Calculations on Zr2Nb2C3 (space group C2/m, monoclinic) with SOGGA11 yield an E_f of -1.0 eV/atom.
Calculations on the (010) surface of MoInO4 (space group Cmmm) (6.8 Å film) with r2SCAN meta-GGA yield a vacuum work function of 5.1 eV.
Calculations on Co5Ga4Ge(110) (space group P4/mmm, tetragonal) (8.0 Å thick) with HSE06 hybrid DFT yield an electronic DOS in a window of about ±0.2 eV centered on the Fermi energy of 0.181 states/eV per atom, a spin polarization near EF of 35.90 % and a largest atomic spin magnetic moment of 1.809 μB.
Calculations on Co3Si(010) (space group Cmcm, orthorhombic) (11.0 Å thick) with r2SCAN+rVV10 (remark: doubtful: it includes the strain energy of another functional's geometry) yield a surface energy σ of 2.7 J/m².